Calculated properties

In2Al3P3S3 [Pmm2, no. 25] / PET-MAD-S 1.6 (machine-learned potential) / energy of formation: -0.76 eV per atom
Cu4ICl3 [P-43m, no. 215] / DFT-PBEsol / energy of formation: -0.36 eV per atom
Cu8Ge [I4/mmm, no. 139] / DFT-r2SCAN / energy of formation: 0.01 eV per atom
ScTaAu8 [P4/m, no. 83] / DFT-HSE06 / energy of formation: -0.30 eV per atom
Cs2AgBiCl6 [I4/m] / DFT-PBEsol / energy of formation: -1.40 eV per atom
Pd3Ni2 [C2/c, no. 15] / DFT-HSE06 (remark: doubtful: it includes the strain energy of another functional's geometry) / energy of formation: -0.22 eV per atom
CdGeO3 perovskite [Pnma, no. 62] / MACE-MPA-0 (machine-learned potential) / energy of formation: -1.49 eV per atom
Ca5Sc3 [Cmmm] / DFT (LDA) (remark: doubtful: it includes the strain energy of another functional's geometry) / energy of formation: 0.26 eV per atom